Calculated properties

crystal; system; functional; shortest bond length between an C atom of the adsorbate and an Hf atom of the surface [Å]; shortest N-H···O hydrogen bond length, from adsorbate H to acceptor O [Å]; largest N-H bond length change upon adsorption [Å]; largest C-C bond length change upon adsorption [Å]; largest C-N bond length change upon adsorption [Å]
pyrrole adsorbed on hydroxylated monoclinic HfO2(-111), with 2.3 terminal OH and 2.3 bridging OH per nm²; coverage 0.76 per nm², intact; r2SCAN+rVV10; 2.74; 1.79; 0.027; 0.020; -0.015